We ran r2SCAN+rVV10 on an atomically thin sheet of AlCl3 and found that its EA is 1.99 eV.